Computed values

amorphous InGaZnO4 of low density (5.24 g/cm³), O atom (bonded to 3 Zn; 3.44 Å from the defect) at an O vacancy (charge +2; the missing O was bonded to 1 In, 1 Ga and 1 Zn; nearest metals In at 1.8 Å, Zn at 2.1 Å, Ga at 2.5 Å, Zn at 2.8 Å and Zn at 3.1 Å)
functional: r2SCAN meta-GGA
remark: such values missed their lab check; a learned potential made the glass; includes a lasting rearrangement of the glass
NQCC C_Q for ¹⁷O: 5.10 MHz
η$_Q$: 0.24